First-principles data

[GW (G₀W₀@r2SCAN)] DyAgO2 (space group R-3m) (remark: 4f levels left out): theoretical bandgap = 4.2 eV
[r2SCAN] monoclinic Ag2In2GeS6 (space group Cc, #9): density = 4.54 g/cm^3, E_compound − E_competing phases = 1 meV atom⁻¹, cohesive energy per atom = 3.44 eV/atom [experiment: density = 4.6604 g/cm³ (monoclinic, calculated from X-ray cell, X-ray diffraction)]
[HSEsol] orthorhombic InAl4Sb5 (space group Imm2, #44): net spin moment = 0.0 Bohr magnetons per atom
[revTPSS] C40 NbGe2: density = 8.32 g/cm^3, total DOS at the Fermi energy = 0.50 per eV per atom [experiment: density = 8.295 g/cm³ (CrSi2 type, X-ray density)]
[r2SCAN] cubic perovskite SrNiO3: volume = 11 Å³/atom
[r2SCAN+rVV10] hexagonal LaAuIn (space group P-62m, #189): density = 9.98 g/cm^3, E_compound − E_competing phases = -50 meV atom⁻¹, cohesive energy per atom = 4.42 eV/atom, total DOS at the Fermi energy = 0.44 per eV per atom
[the study of adsorption in HSE06 (starting from r2SCAN's structures)] triclinic FeVMoO7 (010) surface (space group P-1, #2): ΔE_ads(H2O) at the HSE06 level = -0.54 eV, ΔE_ads(NH3) at the HSE06 level = -0.86 eV, HSE06 adsorption energy difference (H2O minus NH3) = 0.32 eV
[r2SCAN] rhombohedral Bi4Rh3IrS4 (space group R3, #146): net spin moment = 0.0 Bohr magnetons per atom
[r2SCAN] hexagonal IrZn15 (10-10) surface (space group P-6m2, #187): E_surf = 0.8 J/m2
[r2SCAN] tetragonal CuIn3As2Se2 (space group P-4m2, #115): Wulff-averaged surface energy = 0.40 J/m2, fractional area of the dominant set of symmetry-equivalent faces on the Wulff polyhedron = 50 %, flatness of the Wulff construction = 2.222, elongation ratio of the Wulff shape = 1, equilibrium morphology sphericity = 0.81, E_f of a 5 nm nanoparticle = -0.367 eV/atom
[r2SCAN] tetragonal Zr4Cu3As8 (space group P-42m, #111): modulus of rigidity (G) = 58 GPa, elastic modulus (E) = 149 GPa
[r2SCAN] monoclinic CuGa5Se8 (space group C2, #5): bulk modulus B = 45 GPa
[r2SCAN] Ni3PdSn4 (space group P21/m), (011) surface, no spin: WF = 4.5 eV
[r2SCAN] orthorhombic Ca2Al2O5 (space group Ima2, #46), V_O⁰ center: total magnetic moment difference (cell with one vacancy minus perfect cell) = 0.00 Bohr magnetons
[r2SCAN+rVV10] monoclinic MgPTe3 (space group C2/m, #12): net spin moment = 0.0 Bohr magnetons per atom
[r2SCAN, against HSE06's band edges] orthorhombic Sn3GeO8 (space group Immm, #71), Br_i center: donor ionization energy = 0.67 eV, depth of the deepest CTL from the closest band edge = 1.42 eV